Relaxed structures from a DFT study of a regular Si-Si bond near the interface of SiO2 on Si0.75Ge0.25(001) strained to Si

They can include metastable forms and reference structures, such as a clean host or a free molecule. Learned potentials proposed many of the starting structures, and made any amorphous part.

A reaction's end (Ge20H8O70Si113), relaxed in HSE06:
211
Lattice="10.8886 0 0 0 10.8886 0 0.5327 0.1803 30.2467" pbc="T T T"
O 2.857 8.204 0.164
O 8.36 2.723 0.266
Si 4.456 4.128 0.648
Si 1.7 7.11 0.602
Si 3.976 9.326 0.636
Si 1.327 1.29 0.715
Si 7.29 1.575 0.774
Si 9.475 3.791 0.848
Si 7.503 7.392 0.774
Si 9.195 9.118 0.755
Si 2.86 5.428 1.847
Si 5.624 8.214 1.943
Si 2.861 0.042 1.973
Si 8.36 5.536 1.978
Si 0.14 8.211 1.972
Si 5.724 2.777 2.062
Si 8.335 10.86 2.097
Si 0.088 2.617 2.176
Si 4.249 1.413 3.321
Si 1.544 4.082 3.31
Si 4.245 6.79 3.256
Si 1.51 9.562 3.345
Si 7.038 4.162 3.4
Si 9.74 6.818 3.376
Si 6.892 9.562 3.402
Si 9.653 1.291 3.517
Si 2.911 8.183 4.646
Si 2.913 2.772 4.7
Ge 5.57 5.46 4.738
Si 8.335 8.2 4.7
Ge 5.545 0.033 4.779
Si 8.351 2.769 4.772
Ge 0.181 5.42 4.75
Ge 0.162 10.832 4.836
Ge 1.557 1.411 6.141
Si 4.224 4.091 6.145
Ge 1.574 6.846 6.117
Ge 6.981 6.854 6.135
Si 4.191 9.512 6.129
Ge 6.966 1.423 6.162
Si 9.7 4.071 6.167
Si 9.643 9.489 6.179
Si 0.16 2.741 7.544
Si 5.581 2.771 7.531
Si 8.34 5.44 7.504
Si 2.904 5.459 7.525
Si 0.149 8.165 7.512
Si 5.577 8.208 7.513
Si 2.881 10.884 7.516
Si 8.326 10.899 7.529
Si 4.22 1.394 8.849
Si 9.669 1.384 8.894
Si 1.546 4.087 8.875
Si 6.982 4.096 8.877
Si 4.235 6.845 8.889
Si 9.685 6.803 8.859
Si 1.509 9.527 8.863
Si 6.949 9.549 8.874
Si 2.913 2.752 10.239
Si 2.878 8.214 10.249
Si 8.328 8.174 10.189
Ge 5.559 10.925 10.248
Si 8.33 2.759 10.265
Ge 11.037 5.424 10.253
Ge 5.602 5.452 10.263
Ge 11.024 10.871 10.268
Ge 1.563 1.385 11.645
Si 9.624 9.483 11.615
Ge 6.928 1.429 11.682
Si 4.243 4.081 11.66
Si 9.682 4.078 11.672
Ge 1.54 6.819 11.661
Ge 7.005 6.848 11.663
Si 4.189 9.583 11.652
Si 11.06 2.726 13.006
Si 2.938 5.443 13.035
Si 10.963 8.14 12.995
Si 5.58 8.252 12.957
Si 8.259 10.827 12.96
Si 5.56 2.798 13.123
Si 8.361 5.448 13.056
Si 2.884 10.919 13.1
Si 9.647 1.29 14.216
Si 4.296 6.901 14.329
Si 1.444 9.476 14.308
Si 1.566 4.068 14.358
Si 6.896 9.539 14.393
Si 4.21 1.429 14.514
Si 7.004 4.144 14.451
Si 9.661 6.821 14.459
Si 8.405 2.66 15.629
Si 10.919 10.785 15.603
Si 2.837 8.176 15.653
Ge 11.094 5.417 15.76
Ge 5.81 5.759 15.79
Si 8.271 8.224 15.771
Si 3.037 2.982 15.876
Ge 5.597 10.928 15.868
O 1.032 0.897 16.407
Si 10.074 3.635 16.932
Si 4.23 4.618 16.997
Si 1.819 6.592 17.045
Si 7.319 1.192 17.093
Si 3.981 9.62 17.065
Si 9.408 9.764 17.054
O 2.367 2.638 17.375
Si 0.834 2.089 17.499
Ge 6.946 7.188 17.478
O 3.052 5.631 17.577
O 8.378 10.93 17.601
H 3.044 10.544 17.758
H 9.484 4.018 18.216
O 5.011 4.001 18.288
O 1.105 7.267 18.345
O 6.812 2.052 18.384
O 9.969 8.972 18.382
Si 5.335 8.557 18.598
O 0.39 1.362 18.872
O 1.051 4.321 19.033
H 1.977 4.574 18.975
Si 6.298 3.423 19.064
O 9.603 6.415 19.144
Si 10.633 7.68 19.102
O 7.513 4.5 19.16
Si 8.019 6.04 19.36
O 5.937 9.825 19.468
O 4.736 7.519 19.731
H 0.726 4.704 19.851
Si 10.928 1.217 20.427
O 5.791 3.104 20.548
O 11.058 8.098 20.604
O 9.325 1.103 20.717
O 0.707 10.714 20.935
O 4.678 0.763 21.035
O 7.797 6.35 20.955
Si 5.64 10.364 20.969
O 0.611 2.488 21.215
O 3.237 2.903 21.278
Si 4.558 7.629 21.341
Si 4.723 2.322 21.459
Si 10.949 9.38 21.579
O 7.047 10.801 21.607
O 3.05 7.16 21.696
Si 8.606 0.175 21.844
O 1.578 4.865 21.796
O 4.888 9.162 21.765
O 9.373 9.641 21.856
Si 1.81 3.24 21.967
O 5.558 6.666 22.154
Si 7.057 6.122 22.383
Si 2.369 6.021 22.617
O 7.027 4.562 22.835
O 5.261 2.537 22.971
O 0.82 9.1 22.966
O 8.781 0.888 23.274
O 3.544 5.23 23.386
O 1.714 2.732 23.485
O 7.732 6.966 23.592
O 1.414 6.683 23.726
Si 6.264 3.5 23.801
H 2.164 3.205 24.19
Si 0.699 8.055 24.184
O 10.056 7.724 24.475
O 7.282 2.56 24.619
Si 8.149 1.201 24.715
O 5.416 4.338 24.898
Si 4.007 5.11 24.918
Si 8.611 7.224 24.927
O 7.229 10.825 25.178
O 1.372 8.665 25.498
O 2.831 4.218 25.597
O 4.143 6.57 25.569
O 9.387 1.461 25.72
O 8.749 5.828 25.75
O 7.996 8.384 25.884
O 5.484 8.846 25.977
H 2.874 10.611 26.086
Si 6.928 9.572 26.166
O 0.808 2.72 26.417
Si 4.591 7.672 26.666
Si 2.176 9.454 26.654
Si 10.199 2.251 26.862
Si 2.085 3.586 26.884
O 9.388 3.62 27.202
Si 9.005 5.199 27.218
O 3.271 8.397 27.26
O 3.159 2.632 27.614
O 5.329 4.172 27.669
O 6.969 10.195 27.668
O 1.675 4.804 27.846
O 5.436 6.853 27.788
O 1.132 9.974 27.777
O 10.224 6.034 27.914
O 5.418 1.467 27.987
O 10.377 1.193 28.081
O 7.643 5.378 28.06
Si 4.617 2.838 28.272
Si 6.064 5.464 28.345
Si 6.197 0.25 28.733
Si 0.611 5.553 28.797
Si 11.063 10.787 28.793
O 9.968 9.768 29.424
O 1.407 6.756 29.524
O 5.144 10.217 29.548
H 7.761 7.331 29.587
O 7.258 0.953 29.717
O 4.471 3.139 29.855
O 10.937 4.488 29.861
O 5.817 5.379 29.949
H 2.418 2.427 30.007
O 1.007 0.384 30.082

A reaction's end (Ge20H8O70Si113), relaxed in HSE06:
211
Lattice="10.8886 0 0 0 10.8886 0 0.5327 0.1803 30.2467" pbc="T T T"
O 2.837 8.18 0.165
O 8.335 2.7 0.268
Si 4.423 4.122 0.644
Si 1.678 7.09 0.607
Si 3.957 9.304 0.632
Si 1.299 1.258 0.718
Si 7.259 1.555 0.771
Si 9.451 3.767 0.847
Si 7.476 7.365 0.78
Si 9.163 9.098 0.755
Si 2.833 5.41 1.858
Si 5.596 8.186 1.946
Si 8.331 5.506 1.984
Si 0.11 8.185 1.971
Si 2.834 10.898 1.976
Si 5.688 2.754 2.054
Si 8.3 10.836 2.099
Si 0.061 2.589 2.176
Si 4.222 1.381 3.32
Si 1.516 4.051 3.312
Si 4.219 6.762 3.268
Si 7.007 4.128 3.403
Si 9.714 6.787 3.377
Si 1.484 9.526 3.351
Si 6.865 9.531 3.406
Si 9.625 1.261 3.519
Si 2.882 2.733 4.7
Ge 5.538 5.42 4.749
Si 2.88 8.146 4.66
Si 8.305 8.163 4.702
Si 8.319 2.731 4.78
Ge 0.15 5.383 4.754
Ge 0.131 10.794 4.839
Ge 5.514 10.886 4.783
Ge 1.53 1.37 6.144
Ge 1.543 6.799 6.129
Ge 6.955 6.815 6.14
Si 4.164 9.473 6.139
Ge 6.937 1.378 6.172
Si 4.19 4.041 6.151
Si 9.671 4.032 6.175
Si 9.614 9.445 6.184
Si 5.544 2.718 7.541
Si 2.866 5.4 7.537
Si 8.308 5.398 7.513
Si 11.002 8.115 7.522
Si 5.55 8.163 7.524
Si 2.85 10.842 7.524
Si 8.295 10.845 7.538
Si 11.02 2.693 7.55
Si 4.19 1.338 8.872
Si 9.641 1.331 8.896
Si 1.51 4.027 8.9
Si 6.943 4.049 8.876
Si 4.207 6.785 8.886
Si 9.65 6.756 8.878
Si 1.48 9.476 8.864
Si 6.924 9.495 8.896
Si 2.846 8.147 10.237
Si 8.294 8.117 10.226
Si 2.885 2.694 10.269
Si 8.286 2.702 10.252
Ge 5.571 5.4 10.275
Ge 10.989 5.363 10.274
Ge 10.993 10.813 10.271
Ge 5.529 10.863 10.275
Si 9.602 9.433 11.638
Ge 1.534 1.306 11.662
Ge 6.902 1.386 11.695
Si 4.224 4.029 11.685
Si 9.607 4.016 11.678
Ge 1.514 6.76 11.657
Ge 6.966 6.781 11.701
Si 4.17 9.476 11.653
Si 10.993 2.657 12.979
Si 2.909 5.398 13.044
Si 10.935 8.06 13.004
Si 5.539 8.164 13.018
Si 8.228 10.78 12.974
Si 8.284 5.356 13.109
Si 2.859 10.791 13.085
Si 5.545 2.746 13.155
Si 9.61 1.245 14.24
Si 1.483 4.02 14.288
Si 1.439 9.355 14.329
Si 4.256 6.811 14.416
Si 6.877 9.489 14.41
Si 4.199 1.297 14.453
Si 9.615 6.744 14.457
Si 6.933 4.096 14.584
Si 10.938 10.727 15.557
Si 8.392 2.603 15.706
Si 2.977 2.866 15.677
Ge 11.07 5.365 15.747
H 4.046 3.889 15.796
Si 2.819 8.088 15.751
Si 8.271 8.177 15.76
Ge 5.61 10.905 15.891
Ge 5.716 5.721 15.974
O 1.104 0.844 16.301
Si 10.116 3.575 16.948
Si 9.476 9.671 17.011
Si 1.793 6.446 17.106
Si 3.969 9.628 17.077
Si 7.379 1.087 17.171
O 2.426 2.648 17.236
Si 0.919 2.031 17.387
Ge 6.945 7.244 17.529
O 2.886 5.33 17.591
O 8.428 10.793 17.59
H 3.021 10.561 17.74
Si 4.456 4.895 17.76
O 5.137 3.415 18.001
H 9.719 3.96 18.313
O 10.073 8.874 18.307
O 1.114 7.071 18.447
O 7.061 1.859 18.566
Si 5.382 8.732 18.647
O 0.497 1.33 18.782
Si 6.408 3.267 19.027
O 7.557 4.432 18.995
Si 10.647 7.606 19.135
O 4.89 5.478 19.213
O 9.58 6.377 19.179
Si 7.992 5.977 19.328
H 4.598 6.369 19.464
O 6.01 9.988 19.497
O 4.654 7.864 19.866
Si 11.024 1.324 20.352
O 5.898 3.133 20.539
O 11.047 8.164 20.6
O 9.433 1.295 20.716
O 0.742 2.692 20.929
O 7.732 6.25 20.919
O 0.741 10.817 20.935
O 4.637 0.883 20.993
Si 5.701 10.567 20.982
O 3.31 3.113 21.18
Si 4.743 2.442 21.415
Si 4.613 7.885 21.502
Si 10.93 9.478 21.535
O 7.088 0.231 21.56
O 1.667 5.094 21.651
O 9.348 9.784 21.736
Si 8.663 0.361 21.804
Si 1.854 3.469 21.79
O 3.109 7.431 21.867
O 5.055 9.386 21.901
O 5.606 6.842 22.208
Si 7.058 6.158 22.386
Si 2.39 6.181 22.609
O 6.958 4.621 22.885
O 5.213 2.602 22.953
O 0.733 9.192 22.955
O 8.839 0.965 23.286
O 1.629 2.926 23.288
O 3.53 5.332 23.38
O 7.841 6.985 23.542
O 1.372 6.768 23.705
Si 6.209 3.531 23.821
H 2.047 3.344 24.045
Si 0.691 8.152 24.181
O 7.232 2.567 24.609
O 10.075 7.817 24.586
Si 8.124 1.222 24.704
O 5.345 4.341 24.925
Si 3.95 5.14 24.917
Si 8.627 7.252 24.933
O 7.209 10.823 25.125
O 1.448 8.789 25.435
O 2.75 4.243 25.548
O 4.092 6.581 25.606
O 8.75 5.85 25.749
O 9.321 1.468 25.757
O 7.935 8.383 25.871
O 5.436 8.861 25.969
Si 6.886 9.588 26.135
H 2.908 10.695 26.21
O 0.768 2.705 26.394
Si 4.556 7.692 26.685
Si 2.182 9.51 26.677
Si 2.039 3.589 26.846
Si 10.163 2.257 26.875
O 9.371 3.638 27.213
Si 8.983 5.216 27.221
O 3.243 8.422 27.287
O 3.133 2.653 27.569
O 6.929 10.225 27.631
O 5.301 4.184 27.67
O 1.623 4.794 27.823
O 5.409 6.872 27.804
O 1.079 9.971 27.77
O 10.19 6.047 27.94
O 5.372 1.474 27.999
O 7.61 5.392 28.046
O 10.352 1.204 28.1
Si 4.576 2.853 28.26
Si 6.034 5.475 28.347
Si 6.161 0.251 28.724
Si 0.582 5.54 28.8
Si 11.021 10.782 28.798
O 9.924 9.76 29.425
O 1.395 6.729 29.527
O 5.126 10.198 29.543
H 7.735 7.306 29.593
O 7.23 0.941 29.708
O 4.411 3.156 29.842
O 10.914 4.47 29.862
H 2.392 2.382 29.999
O 5.794 5.374 29.953
O 0.97 0.353 30.094
